Simulation summary

At the r2SCAN+rVV10 level, a SnCu₂BaSeS₃(1 1 0) slab [P1] (outermost layer S, subsurface S and Cu, from the bulk band edges) shows an ionization potential of 5.36 eV.